Simulation summary

- trigonal GeBi2Sb2Se7 (space group P-3m1, No. 164): DFT-LDA atomic volume 25 Å3/atom
- orthorhombic Co2ZrSi6 (space group Immm, No. 71): PW91 atomic volume 15 Å3/atom
- trigonal In3Al3N5P (space group P3m1, No. 156): r²SCAN atomic volume 14 Å3/atom
- orthorhombic Ti4CN3 (space group Cmmm, No. 65): r²SCAN atomic volume 10 Å3/atom